Q: What does GW (G0W0@r2SCAN) give for IrNaTe<sub>2</sub> (space group R3m)?
A: The calculated minimum vertical band gap is 1.291 eV.

Q: What does PBEsol give for AlAu (space group P-6m2) (remark: without LO-TO splitting)?
A: The maximum zone-center phonon frequency (no LO-TO splitting) is 241 cm⁻¹.

Task: estimate the HSE06 result for Cu2B2S3Se (space group C2).
Answer: calculated minimum vertical band gap 2.595 eV

Task: estimate the r2SCAN result for As<sub>3</sub>Ga<sub>4</sub>P (space group Pmm2).
Answer: lattice parameter a 3.969 Å, unit-cell parameter b 7.938 Å, cell parameter along the c axis 5.609 Å, ρ<sub>calc</sub> 5.024 g/cc and mean nearest-neighbour (NN) spacing 2.409 Å

Q: What does PET-OMat-S (machine-learned potential) give for Ca<sub>2</sub>CoFe<sub>3</sub>Si<sub>4</sub> (space group C222)?
A: The polycrystalline transverse sound velocity is 3.832 km/s and the Debye temperature from elastic constants is 508.7 K.

Q: What does mTASK give for As2TlO4F (space group C2/m)?
A: The hole effective mass (harmonic mean over directions) is 1.023 m_0.

Q: What does vdW-DF-cx give for tetragonal Al2IrMoRu2 (space group No. 107)?
A: The heat of formation is -0.5 eV per atom.

Task: estimate the PBEsol result for Nb4CN3 (space group Fmm2).
Answer: electronic DOS in a window of about ±0.4 eV centered on the Fermi energy 0.361 states/eV per atom, G<sub>VRH</sub> 202.4 GPa, Hill-averaged Young's modulus 502.6 GPa, largest normal-mode wavenumber at the simulation cell's Brillouin-zone center 640.8 cm⁻¹, mixing enthalpy with respect to P-6m2 NbN and P-6m2 NbC -34.13 meV per atom and Poisson's ratio (Voigt–Reuss–Hill average) 0.242

Q: What does PBEsol give for HfTiN2O (space group I4mm) (+1.6% biaxial strain in the (110) plane)?
A: The volume is 16 Å³/atom.

Task: estimate the PET-OMat-S+D3(BJ) (machine-learned potential) result for Cd3Mg2Te5 (space group Imm2).
Answer: heat of formation -0.5 eV per atom

Q: What does PET-OMAD-S (machine-learned potential) give for O<sub>12</sub>Sc<sub>5</sub>WY (space group P1) (+2% biaxial strain parallel to (001))?
A: The volume is 12 Å³/atom.

Q: What does MACE-MPA-0 (machine-learned potential) give for Hf<sub>5</sub>Pd<sub>4</sub>V (space group Cmmm)?
A: The G<sub>VRH</sub> is 56.83 GPa, the Hill-averaged Young's modulus is 148.9 GPa, the largest normal-mode wavenumber at the simulation cell's Brillouin-zone center is 168.4 cm⁻¹, the Poisson's ratio (Voigt–Reuss–Hill average) is 0.310, the polycrystalline longitudinal sound velocity is 4.082 km/s and the polycrystalline transverse sound velocity is 2.141 km/s.